Task: estimate the DFT-LDA result for SbB3N4 [Pmm2] (in the AlB3N4 lattice).
Answer: density of electronic states g(E) within roughly 0.2 eV on either side of the Fermi level 0.311 states/eV per atom

Task: estimate the GGA-PBEsol result for MgSr2TeO6 [P4/mmm] (remark: doubtful: it includes the strain energy of another functional's geometry).
Answer: formation energy -2.04 eV/atom

Q: What does MACE-MPA-0 (machine-learned potential) give for HfCo6Ge3Si3 [P-6m2]?
A: The elastic modulus C44 is 89.62 GPa, the Poisson's ratio ν_H in the Hill approximation is 0.279, the longitudinal wave velocity of the polycrystalline aggregate is 6.319 km s⁻¹, the transverse wave speed c_T in a polycrystalline solid is 3.498 km s⁻¹ and the θ_D from elastic constants is 498.0 K.

Q: What does DFT-LDA give for CuAlSiSe4 [Aem2] (remark: doubtful: it includes the strain energy of another functional's geometry)?
A: The total energy with respect to the I-4-ordered phase is 107.6 meV/atom.